Computed values

Ba2Bi2O5 (space group P21/c, monoclinic), at 3 GPa
functional: DFT-PBEsol
atomic volume: 17 Å3/atom